Computed values

We ran SCAN+rVV10 on tetragonal BaGeRhSi₂ (I4mm) and found that its density of states within about 0.2 eV of the Fermi level is 0.376 states/eV per atom.
When trigonal CCrTa (P3m1) (+0.75% biaxial strain in the (11-20) plane) is calculated with r2SCAN, the density of states within about 0.2 eV of the Fermi level is 0.436 states/eV per atom, the mean Fermi velocity is 3.983 10⁵ m/s, the energy relative to the unstrained cell is 2.274 meV/atom and the mean in-plane stress, positive in tension is 4.059 GPa.
We ran SCAN on MoTiSiGe3 (C2) and found that its density of states within about 0.2 eV of the Fermi level is 0.416 states/eV per atom.
We ran HSE06 on hexagonal Al₃CuY₃Zn₂ (P6̄2m) and found that its density of states within about 0.2 eV of the Fermi level is 0.389 states/eV per atom.
We ran LDA on orthorhombic cobalt monosilicide (Immm) (+1.12% shear strain between [010] and [001]) and found that its density of states within about 0.2 eV of the Fermi level is 0.554 states/eV per atom and its mean Fermi velocity is 3.064 10⁵ m/s.
When rock-salt indium mononitride (-2.4% biaxial strain in the (110) plane) is calculated with optB88-vdW, the density of states within about 0.2 eV of the Fermi level is 0.058 states/eV per atom, the energy relative to the unstrained cell is 16.30 meV/atom and the mean in-plane stress, positive in tension is -8.486 GPa.
We ran PBEsol on orthorhombic CsIn₂ (Imma) and found that its density of states within about 0.2 eV of the Fermi level is 0.797 states/eV per atom.
When trigonal La₂Zn₃ (P3̄m1) (on the lattice of Sr2Zn3) is calculated with r2SCAN, the density of states within about 0.2 eV of the Fermi level is 0.939 states/eV per atom, the Drude plasma energy (mean over directions) is 3.040 eV, the Drude plasma energy (in the basal plane) is 3.514 eV, the resistivity times mean free path, ρλ (mean over directions) is 21.50 10⁻¹⁶ Ω m², the resistivity times mean free path, ρλ (in the basal plane) is 16.74 10⁻¹⁶ Ω m² and the resistivity times mean free path, ρλ (along c) is 49.90 10⁻¹⁶ Ω m².
We ran PBEsol on trigonal AgAl₂Cu₃ (P3m1) and found that its density of states within about 0.2 eV of the Fermi level is 0.310 states/eV per atom, its Drude plasma energy (mean over directions) is 7.252 eV, its Drude plasma energy (in the basal plane) is 6.978 eV, its Drude plasma energy (along c) is 7.771 eV, its resistivity times mean free path, ρλ (mean over directions) is 9.359 10⁻¹⁶ Ω m² and its resistivity times mean free path, ρλ (in the basal plane) is 9.219 10⁻¹⁶ Ω m².
We ran HSEsol+SOC on trigonal Cr₂MoN₄V (P3m1) (+1.6% biaxial strain in the (0001) plane) and found that its density of states within about 0.2 eV of the Fermi level is 0.332 states/eV per atom, its energy relative to the unstrained cell is 10.96 meV/atom and its mean in-plane stress, positive in tension is 12.62 GPa.
When tetragonal AgTa (P4/mmm) is calculated with r2SCAN, the density of states within about 0.2 eV of the Fermi level is 0.812 states/eV per atom, the mean Fermi velocity is 5.818 10⁵ m/s, the Drude plasma energy (mean over directions) is 6.972 eV, the Drude plasma energy (in the basal plane) is 7.737 eV, the Drude plasma energy (along c) is 5.110 eV and the resistivity times mean free path, ρλ (mean over directions) is 6.759 10⁻¹⁶ Ω m².
When rhombohedral Cl₆MoNa (R3̄) (+3% uniaxial strain along [0001], other dimensions held) is calculated with SCAN, the density of states within about 0.2 eV of the Fermi level is 0.593 states/eV per atom, the spin polarisation near the Fermi level is 100 % and the largest spin moment on one atom is 0.952 μB.